Simulation summary

## La2RhPtP2 (P-6m2)
r2SCAN results
incompressibility: 122 GPa

## Sr3Al2N4 (C2/c)
r2SCAN results
incompressibility: 101 GPa

## Ag3V4O12 (P1)
r2SCAN results
incompressibility: 71 GPa

## Sc5Ga4 (C2/m)
r2SCAN results
incompressibility: 79 GPa